formula  case  method  remark  indium-115 quadrupolar coupling C_Q [MHz]
amorphous In-Ga-Zn oxide (In:Ga:Zn = 3:1:1)  In atom (bonded to 6 O at 2.09 to 2.41 Å), defect-free, quenched sample 2  r2SCAN with semicore states  such values missed their lab check, which had only other elements; a learned potential made the glass; the sign means little, as η is near 1  194